- YMoO3 [Pnma]: r2SCAN+U+rVV10 minimum CB to CB+1 separation ΔE_min around the CBM 0.36 eV, m*_e along the lightest axis 0.95 m₀, m*_e along the heaviest axis 1.51 m₀, splitting between the spin-up and spin-down conduction band minima 0.00 eV, energy of the next band above the CBM at the same k-point, relative to the CBM 0.47 eV, minimum splitting between the top two valence bands near the VBM 0.00 eV
- Cr1 Hf4 N5 [R-3m, No. 166], species: N2: r2SCAN N2 release energy 3.45 eV per molecule, first-stage gravimetric N2 release capacity 0.80 %
- Hf12 Mo1 O32 Sn3 [C2, No. 5]: r2SCAN (remark: the magnetic order is undecided) largest local moment 1.07 μB, J_s 0.04 T, energy advantage of parallel spin alignment over the best alternative arrangement 0.0 meV per magnetic atom
- O1 Sn3 Ti5 (10-11) surface [P63/mcm, No. 193]: r2SCAN specific surface energy 1.43 J m-2
- NASICON-type calcium zirconium phosphate: HSE06 computed E_g (direct) 6.34 eV, bandgap calculated with spin–orbit coupling (SOC) 6.34 eV
- Hf2 Os1 Tc1 (210) surface [Fm-3m, No. 225]: r2SCAN workfunction 3.87 eV
- Ge1 Pt1 S1 [Pca21, No. 29]: r2SCAN+rVV10 D_calc 9.79 g/cm^3, energy above the convex hull of competing phases -232 meV per atom, atomization energy per atom 5.11 eV per atom
- Cu16Hg7SnGe8S32 [Cm]: r2SCANh volume per atom 20.0 A^3/atom